DFT results

amorphous WO3 with 4.1 OH per nm² (a model of tungsten's native oxide), reaction C5H13O2Si* + H2O → C5H14O3Si + H* at a full inhibitor layer of trimethoxy(propyl)silane (bound by Si(nPr)(OMe)3 + H* → SiC5H13O2* + CH4O; 2.0 per nm²), 1.46 nm² cell, gas at 10 Pa | transition-state theory on r²SCAN+rVV10 (remark: this method missed its lab check on layers' densities and losses; one patch of a glass that a learned potential made) | activation energy of the reaction from the adsorbed state, from the local Arrhenius slope at 250 °C: 0.88 eV | log10 of the first-order pre-exponential factor for reaction of the adsorbed species in s⁻¹ at 250 °C: 10.6 | log10 of the rate constant from the adsorbed state in s⁻¹ at 250 °C: 2.1 | log10 of the backward rate constant (s⁻¹) at 250 °C: 3.2 | Arrhenius desorption energy E_des of the gaseous product, T = 250 °C: 1.07 eV | log10(A_des / s⁻¹) for the gaseous product at 250 °C: 19.4
bare Ru(0001), reaction C6H9* + H2 → BuCCH + H* at a full inhibitor layer of 1-hexyne (bound by BuCCH → C6H9* + ½ H2; 6.3 per nm²), 1.57 nm² cell, gas at 10 Pa | transition-state theory on optB88-vdW//r²SCAN+rVV10 (remark: r2SCAN+rVV10 missed its lab check on layers' densities and losses; a higher saddle may lie on the way; a lower path may exist) | activation energy of the reaction from the adsorbed state, from the local Arrhenius slope at 250 °C: 1.42 eV | log10 of the rate constant from the adsorbed state in s⁻¹ at 250 °C: -4.0 | log10 of the backward rate constant (s⁻¹) at 250 °C: 0.2 | base-10 logarithm of the reactive sticking coefficient, 250 °C: -15.8
OH-terminated amorphous HfO₂ (6.7 OH nm⁻²), reaction O-H* + Si3H8 → O-SiH(SiH3)2* + H2, supercell area 1.19 nm², p_gas = 10 Pa | transition-state theory on r²SCAN+rVV10 (remark: this method missed its lab check on sticking probabilities; one patch of a glass that a learned potential made) | activation energy of the reaction from the adsorbed state, from the local Arrhenius slope at 250 °C: 0.93 eV | log10 of the first-order pre-exponential factor for reaction of the adsorbed species in s⁻¹ at 250 °C: 11.0 | log10 of the rate constant from the adsorbed state in s⁻¹ at 250 °C: 2.1 | log10 of the backward rate constant (s⁻¹) at 250 °C: -5.1 | base-10 logarithm of the reactive sticking coefficient, 250 °C: -8.6
Cl- and NH-capped β-Si₃N₄(0001) (6.0 and 6.0 sites/nm², respectively), reaction Cl* + Hf(NEtMe)4 → NEtMe* + HfCl(NEtMe)3 (Hf(NEtMe)4 = tetrakis(ethylmethylamido)hafnium), supercell area 1.50 nm², p_gas = 10 Pa | transition-state theory on rev-vdW-DF2//r²SCAN+rVV10 (remark: this method missed its lab check on sticking probabilities) | activation energy of the reaction from the adsorbed state, from the local Arrhenius slope at 250 °C: 2.47 eV | log10 of the rate constant from the adsorbed state in s⁻¹ at 250 °C: -15.5 | log10 of the backward rate constant (s⁻¹) at 250 °C: -20.8 | base-10 logarithm of the reactive sticking coefficient, 250 °C: -29.5
disordered RuO₂ layer on Ru(0001), with 3.8 OH per nm² (a model of ruthenium's native oxide), reaction C2H3O2* + H2O → AcOH + OH* at a full inhibitor layer of acetic acid (bound by AcOH + OH* → C2H3O2* + H2O; 3.8 per nm²), supercell area 1.57 nm², p_gas = 10 Pa | transition-state theory on rev-vdW-DF2//r²SCAN+rVV10 (remark: r2SCAN+rVV10 missed its lab check on layers' densities and losses; its electronic state is in doubt; one patch of a glass that a learned potential made; other bonds change too; with estimated vibrations) | activation energy of the reaction from the adsorbed state, from the local Arrhenius slope at 250 °C: 1.40 eV | log10 of the rate constant from the adsorbed state in s⁻¹ at 250 °C: 2.6 | base-10 logarithm of the reactive sticking coefficient, 250 °C: -6.6
clean W(110) surface, reaction HfCp(NMe2)3 → C11H22HfN3* + H* (by C-H scission; HfCp(NMe2)3 = (cyclopentadienyl)tris(dimethylamido)hafnium) at a full inhibitor layer of butanethiol (bound by BuSH → C4H9S* + ½ H2; 6.1 per nm²), less one molecule per cell,, supercell area 1.48 nm², p_gas = 10 Pa | transition-state theory on optB88-vdW//r²SCAN+rVV10 (remark: not checked against measurements; from a constrained structure, not a true saddle; the reference layer relaxed to a lower form; with estimated vibrations) | activation energy of the reaction from the adsorbed state, from the local Arrhenius slope at 250 °C: 5.14 eV | log10 of the rate constant from the adsorbed state in s⁻¹ at 250 °C: -41.3 | base-10 logarithm of the reactive sticking coefficient, 250 °C: -53.4
a-SiO₂ in the dried state (surface concentration of free OH: 1.4/nm²) with Si sites that are strained and exposed, reaction C6H6N* + H2 → aniline + H* at a full inhibitor layer of aniline (bound by aniline → C6H6N* + H*; 1.4 per nm²), supercell area 1.45 nm², p_gas = 10 Pa | transition-state theory on r²SCAN+rVV10 (remark: this method missed its lab check on layers' densities and losses; a higher saddle may lie on the way; a lower path may exist; one patch of a glass that a learned potential made; the slab has a lower form) | activation energy of the reaction from the adsorbed state, from the local Arrhenius slope at 250 °C: 2.31 eV | log10 of the first-order pre-exponential factor for reaction of the adsorbed species in s⁻¹ at 250 °C: 10.8 | log10 of the rate constant from the adsorbed state in s⁻¹ at 250 °C: -11.5 | log10 of the backward rate constant (s⁻¹) at 250 °C: -3.4 | base-10 logarithm of the reactive sticking coefficient, 250 °C: -24.7
amorphous Al₂O₃ surface with 7.2 F atoms per nm², reaction HfCl4 → HfCl3* + Cl*, supercell area 1.11 nm², p_gas = 10 Pa | transition-state theory on HSE06-D3(BJ)//r²SCAN+rVV10 (remark: r2SCAN+rVV10 missed its lab check on sticking probabilities; an unconfirmed saddle; includes a rearrangement of the surface; one patch of a glass that a learned potential made; the slab has a lower form; with estimated vibrations) | activation energy of the reaction from the adsorbed state, from the local Arrhenius slope at 250 °C: 0.24 eV | log10 of the rate constant from the adsorbed state in s⁻¹ at 250 °C: 11.1